DFT results

Task: estimate the HSE06 result for an O vacancy with added H and F near the interface of amorphous SiO2 on amorphous InGaZnO4 (model 2) (5.7 Å into the amorphous SiO2 from interface 1) (remark: one site in one model; not checked against measurements).
Answer: passivation reaction energy (exothermic negative), chemical potentials from H2 and F2 molecules, Fermi level at midgap of amorphous InGaZnO4 -4.22 eV and passivation reaction energy (negative if exothermic) from HF (Fermi level at mid-gap of amorphous InGaZnO4) -1.31 eV